formula, space group, case, method, remark, result
interstitial H in amorphous In-Ga-Zn oxide (In:Ga:Zn = 1:2:1), -, "171-atom sample no. 4, Fermi level at the conduction band minimum, against ½H2", DD-PBE0, a learned potential made the glass; not checked against measurements, "E_form (q = +1, most stable site) -0.66 eV; formation energy of the charge -1 defect at its most stable site, with only hydrides counted in the -1 state 0.28 eV"
gas-phase electron-impact dissociative ionization Cr(OH) + e⁻ → Cr⁺ + OH + 2e⁻, -, -, PBE0-D3(BJ)//ωB97X-D3(BJ), not checked against measurements, 0 K thermochemical limit for the reaction 10.53 eV
germanium-I, -, "Mn interstitial (Mn_i), in its lowest form at each charge", DFT-HSE06, -, "ΔV_rel (q = +1, E_F = E_V) 12.4 Å³; relaxation volume in charge state +1 with the Fermi level at the conduction band minimum 20.5 Å³; dE_f/dε_∥ ((001) biaxial strain, tension positive, charge state +1, E_F = E_VBM) -73 meV/%; minimum ∂E_form/∂ε over orientations, uniaxial tension along [110] with lateral relaxation, charge state +1, Fermi level at E_v -42 meV/%; strain coefficient of the formation energy (tension positive) for uniaxial loading along [110] with free lateral relaxation, most positive over orientations, charge +1, Fermi level at E_V -29 meV/%"
clean (110) surface of tungsten, -, "reaction [C3H7O]* + Mo(CO)6 → [C3H7O]Mo(CO)5* + CO at a full inhibitor layer of isopropanol (bound by iPrOH → C3H7O* + ½ H2; 4.0 per nm²), less one molecule per cell,, 1.48 nm² cell, gas at 10 Pa", transition-state theory on optB88-vdW//r2SCAN+rVV10, "not checked against measurements; from a constrained structure, not a true saddle; the top may be a constrained point on the way into the layer; with estimated vibrations", Arrhenius activation energy referenced to the adsorbed state at 250 °C 0.85 eV; decadic logarithm of the rate coefficient in s⁻¹ for reaction out of the adsorbed state at 250 °C 5.2; log10 of the fraction of impinging molecules that react at 250 °C -9.1
ordered Hf0.5Zr0.5O2, Pc, "Li interstitial (Li_i), an ordered alloy, in the lowest form on its migration path", DFT-r2SCAN, a rival form or path lies close; not checked against measurements, "ΔV_rel (q = +1, E_F = E_V) 4.9 Å³; relaxation volume in charge state +1 with the Fermi level at the conduction band minimum 7.0 Å³"
MoCl on I/Mo(110) at an I precoverage of 6.2 atoms/nm², -, 1.12 nm² cell, rev-vdW-DF2, this method missed its lab check on clean surfaces, "formation energy relative to Mo(s), HCl(g) and H2(g) -0.11 eV; E_ads − E_ads(clean surface), positive if weaker 0.62 eV"
Si2N2O, Cmc21, "N on O's site next to interstitial H, charge +1, spin 1/2, about Cs symmetry, nucleus: Si with 1 O at 1.62 Å and 3 N at 1.71 to 1.74 Å, 3.64 Å from the atom with the most spin, mean of 2 alike", r2SCAN on HSE06 geometries, -, Voronoi spin population of the atom -0.001 electrons
isolated neutral Ca–Ir atom pair, -, "lowest electronic state found, the interaction energy over the bare nuclei's repulsion", scalar-relativistic r2SCAN, "not checked against measurements; lacks spin-orbit coupling, which matters here", screening function at r = 1 Å 0.00620; screening function at r = 1.1 Å 0.00417; screening function at r = 1.2 Å 0.00275; screening function at r = 1.3 Å 0.00175; screening function at r = 1.4 Å 0.00105; screening function at r = 1.5 Å 0.000567
Cl at an interstitial site in amorphous In-Ga-Zn oxide (In:Ga:Zn = 2:2:1 at. ratio), -, "at a site where it rests at charge -1 as a chloride ion, with Cl bonded to Ga at 2.30 Å, In at 2.64 Å, In at 2.80 Å, Fermi level at the conduction band minimum, against ½Cl2", DFT-r2SCAN, a learned potential made the glass; not checked against measurements; one site in one model, E^f (q = -1) -0.99 eV
the gas-phase dissociative electron attachment e⁻ + BF2(NH2) → BF2 + NH2⁻, -, -, CCSD(T)//ωB97X-D3(BJ), not checked against measurements, 0 K thermochemical limit for the reaction 5.08 eV
anatase-phase TiO2 with 2 Dy substituted for Ti and 1 O atom removed in a cell of 8 formula units, -, "lowest arrangement found, stress-free, space group P1, the ideal anatase cell's axes a ≤ b, single domain at 0 K and fixed strain", r2SCAN+rVV10 with PBEsol's Born charges and ε∞, this method missed its lab check; the anatase cell is probably only metastable; the anatase cell is partly reconstructed, "large-signal ε_r (E ∥ b, ±1 MV/cm) 23.6; change in b-axis polarization from 0 to 1 MV/cm, for the stiffer sign of the field 1.94 μC/cm²; ESD at 1 MV/cm along b (stiffer bias polarity) 0.97 J/cm³; induced polarisation along the b axis at 1 MV/cm (softer polarity) 2.06 μC/cm²; charged energy density for a b-axis field of 1 MV/cm with the dielectrically softer polarity 1.03 J/cm³"
"B-substituted AlN in the layered hexagonal phase, kept flat, with B at 20.8% cation-site occupancy", -, "stress-free, one quasi-random Al38B10N48 cell", r2SCAN+rVV10, -, ECN(Al) 3.9; average bond length of Al 1.885 Å; ECN(B) 3.0; average bond length of B 1.541 Å; ECN(N) 2.9; average bond length of N 1.732 Å